Q: What does HSE06-D3(BJ)//r2SCAN+rVV10 give for the reaction O-H* + AlMe3 → O-AlMe2* + CH4 (AlMe3 = trimethylaluminium) at a full inhibitor layer of (dimethylamino)trimethylsilane (bound by SiMe3(NMe2) + H* → SiC3H9* + C2H7N; 2.7 per nm²) on amorphous Al2O3 with 7.2 OH/nm² (1.11 nm² supercell) (remark: not checked against measurements; one patch of a glass that a learned potential made; the slab has a lower form)?
A: The ETS − E(separated reactants) is -0.28 eV, the activation barrier from the adsorbed state is 0.57 eV, the inhibitor-induced shift in transition-state energy (inhibited minus uninhibited surface, each at its best site) is 1.16 eV, the reaction energy with the products still adsorbed, referenced to the separated reactants is -2.41 eV and the reaction energy including product desorption, relative to the separated reactants is -2.25 eV.

Task: estimate the TASK result for a complex of added oxygen and a trivalent silicon center (back-bonded to three C) near the interface in SiO2-covered polar-face 4H-SiC (4H-SiC(0001) Si-face/SiO2, interface no. 1, 0.8 Å on the semiconductor side) (remark: one site in one model; a metastable level in HSE06; a lower structure may be missing; the passivant also bonds to other atoms; the defect moves or rebonds away from this site; the same calculation in HSE06 missed its lab check).
Answer: Fermi level above the 4H-SiC VBM at which charge states +1 and 0 have equal formation energy 0.08 eV